1. Y2Bi3Te [P4/nmm], (001) surface: r2SCAN+rVV10 surface energy 0.60 J/m2
2. CsTaI6 [C2/c], (112) surface plane: r2SCAN+rVV10 surface energy 0.20 J/m2